| Formula | Space group | System | Functional | Remark | Result |
|---|---|---|---|---|---|
| FeB-type TiSi | Pnma | - | LDA | - | N(E) within ~0.2 eV of EF 0.293 states/eV per atom |
| ordered W0.5Mo0.5 | Cmmm | - | PBEsol | - | N(E) within ~0.2 eV of EF 0.542 states/eV per atom |
| VMn3O8 (vanadium manganese oxide) | R-3m | 2D sheet, 1-layer | PBE | - | N(E) within ~0.2 eV of EF 0.282 states/eV per atom; spin polarization near the Fermi level 65.59 %; maximum local spin moment 2.841 Bohr magnetons |
| Sr2CuO3 (strontium copper oxide) | Immm | - | RPBE+U | - | N(E) within ~0.2 eV of EF 0.123 states/eV per atom |
| B2 AuMg | Pm-3m | (110) surface, 18.4 Å film | PBEsol | - | N(E) within ~0.2 eV of EF 0.324 states/eV per atom |
| HfZrTaSe6 (hafnium zirconium tantalum selenide) | P312 | 2D sheet, 2-layer slab | LDA | - | N(E) within ~0.2 eV of EF 0.389 states/eV per atom |
| NiIrSi2 (nickel iridium silicide) | Pmn21 | (100) slab, film thickness 6.9 Å | r2SCAN+rVV10 | - | N(E) within ~0.2 eV of EF 0.486 states/eV per atom |
| L12 Ni3Pd | - | (111) slab, film thickness 6.3 Å | AM05 | - | N(E) within ~0.2 eV of EF 2.076 states/eV per atom; spin polarization near the Fermi level -77.99 %; maximum local spin moment 0.778 Bohr magnetons |
| body-centered tetragonal In | - | (100) slab, film thickness 6.7 Å | WC | doubtful | N(E) within ~0.2 eV of EF 0.504 states/eV per atom |
| CoAuAgGa | P4mm | (110) surface, 8.2 Å film | optB88-vdW | - | N(E) within ~0.2 eV of EF 0.749 states/eV per atom |
| TaVC2 (tantalum vanadium carbide) | P4/mmm | (110) slab, film thickness 4.3 Å | PW91 | - | N(E) within ~0.2 eV of EF 0.485 states/eV per atom |
| ordered Zr0.6Ti0.4N | C2/m | (100) slab, film thickness 10.6 Å | PBE | - | N(E) within ~0.2 eV of EF 0.450 states/eV per atom |
| NaYBi | I4/mmm | (001) surface, 8.3 Å film | PBEsol | - | N(E) within ~0.2 eV of EF 0.598 states/eV per atom |
| Zr3N2 (zirconium nitride) | R-3c | - | LDA | - | N(E) within ~0.2 eV of EF 0.411 states/eV per atom |
| Au-Al compound AuAl | Pnma | (001) slab, film thickness 9.4 Å | PBEsol | - | N(E) within ~0.2 eV of EF 0.327 states/eV per atom |
| FeSb2 (iron antimonide) | Pnnm | (001) slab, film thickness 4.7 Å | PBE | doubtful | N(E) within ~0.2 eV of EF 1.103 states/eV per atom |